DFT results

[Cr(C₂H₄NO₂)(OH)(H₂O)₃]⁺ in aqueous solution, octahedral, quartet, ligand bound by 1 amine N and 1 carboxyl O; ligand, in any protonation state: glycinate
functional: ωB97M-V/SMD//B3LYP-D4 with no outer waters
partial charge on Cr from IAO population analysis: 1.52 e
intrinsic atomic orbital charge on the glycinate ligand: -0.47 e
hydroxide ligand IAO charge: -0.59 e
average intrinsic atomic orbital (IAO) charge per coordinated water molecule: 0.18 e
IAO charge on the most positive H: 0.445 e
unpaired spin population on the Cr atom: 2.92

aqueous species Cr(SO₄)₂(H₂O)₄⁻, octahedral, quartet, ligand bound by 2 sulfuryl O; ligand, in any protonation state: sulfate
functional: ωB97M-V/SMD//B3LYP-D4 with no outer waters
partial charge on Cr from IAO population analysis: 1.54 e
avg. IAO charge on a bound SO₄ ligand: -1.51 e
average intrinsic atomic orbital (IAO) charge per coordinated water molecule: 0.12 e
IAO charge on the most positive H: 0.439 e
unpaired spin population on the Cr atom: 2.92